Calculated properties

## B1 PbSe
BEEF-vdW results
remark: too near zero to be told from an imaginary frequency; without LO-TO splitting
top zone-centre optical mode: 15 cm⁻¹
lab value: zone-centre TO phonon 44 cm⁻¹ (300 K)

## InAlP2 (space group I-42d)
DFT (r2SCAN) results
formation energy per atom: -0.56 eV/atom

## α-quartz-type GaAsO4 (space group P3121)
B3LYP results
calculated min. direct gap: 5.56 eV

## Pb5S2I6 (space group C2/m)
DFT (r2SCAN) results
formation energy per atom: -0.73 eV/atom